Compound; Space group; Case; Functional; Remark; Top optical phonon [cm⁻¹]
CrB-type vanadium monoboride; -; -2.4% uniaxial strain along [010]; HISS; without LO-TO splitting; 815
InGaNBi; P3m1, #156; -; PET-OMAD-S (machine-learned potential); without LO-TO splitting; 512
Ca3ZnO4; Cmmm; -; DFT-r2SCAN; without LO-TO splitting; 527
Pb2ZnMgAs4; I-4, #82; on the lattice of MgZnSn2As4; DFT-PBEsol; without LO-TO splitting; 324
Sr2PtAuN; P4/mmm; -; DFT-PBEsol; without LO-TO splitting; 817
AgPdSc; Cmcm, #63; +1.5% shear strain between [010] and [100]; PET-MAD-S 1.6 (machine-learned potential); without LO-TO splitting; 222
In4N2PAs; I-4, #82; -; PET-OMAD-S (machine-learned potential); without LO-TO splitting; 513
K3GeSe3; C2/m, #12; -3.6% biaxial strain in the (010) plane; DFT-PBEsol; without LO-TO splitting; 301
Cd2Au2Ba3As4; P-3m1, #164; on the lattice of Ba3Au2Zn2As4; MACE-MPA-0 (machine-learned potential); without LO-TO splitting; 161
molybdenum triselenide; Imma, #74; -; HISS; without LO-TO splitting; 279
BiIn2WO8; Cmmm, #65; -; PET-MAD-S 1.6 (machine-learned potential); without LO-TO splitting; 830
niobium(II) oxide; P4/nmm, #129; -; DFT-PBEsol; without LO-TO splitting; 502
SrEuCu2As2; P-3m1; on the lattice of SrCaCu2As2; DFT-PBEsol; without LO-TO splitting; 226
AgCdGaSe3; Cm; on the lattice of AgCdInSe3; DFT-r2SCAN; without LO-TO splitting; 242
PtZr6Sb2; P-62m, #189; +3.6% biaxial strain in the (11-20) plane; SevenNet-l3i5 (machine-learned potential); without LO-TO splitting; 204
GaInCdSe2Te2; C2, #5; at 2 GPa; DFT-r2SCAN; without LO-TO splitting; 245
FeGa; Cmcm; -; DFT-PBEsol; "not the ground state; without LO-TO splitting"; 294
YPdAs; P-6m2; -; DFT-PBEsol; without LO-TO splitting; 243
AlGaNP; Cc, #9; -; DFT-PBEsol; without LO-TO splitting; 660
NbRu2Pt; P4/mmm; -; DFT-r2SCAN; without LO-TO splitting; 204
SnZn2CuSr; Imm2, #44; -; PET-MAD-S 1.6 (machine-learned potential); without LO-TO splitting; 187
Ta3Ti2; C2/m, #12; -; DFT-HSE06; without LO-TO splitting; 228
In2CoSc3; P4/mmm, #123; -; DFT-PBEsol; without LO-TO splitting; 270
VTi5C3; P31m, #157; -; DFT-r2SCAN; without LO-TO splitting; 661
Bi4Te3S3; Pmn21; +0.75% shear strain between [010] and [100]; r2SCAN+D3(BJ); without LO-TO splitting; 280
RhRuBaP2; I-4m2, #119; -; DFT-PBEsol; without LO-TO splitting; 401
PtSnS2Te2; P3m1, #156; -; rVV10; "doubtful: it relaxed to a cell whose proportions differ from the given one's by over 8%; without LO-TO splitting"; 256
Tl2Ba2O5; Ima2, #46; -2.4% biaxial strain in the (001) plane; PET-MAD-S 1.6 (machine-learned potential); without LO-TO splitting; 627
CoYLa; Immm, #71; +1.6% uniaxial strain along [100], other dimensions held; DFT-r2SCAN; without LO-TO splitting; 178
Al3B3As4Sb2; P3m1; +0.75% biaxial strain in the (0001) plane; DFT-PBEsol; without LO-TO splitting; 606
MnP-type nickel monogermanide; -; -3% biaxial strain in the (001) plane, other dimensions held; DFT-PBEsol; without LO-TO splitting; 313
Mg4SiGeO8; P3m1, #156; -; DFT-r2SCAN; without LO-TO splitting; 953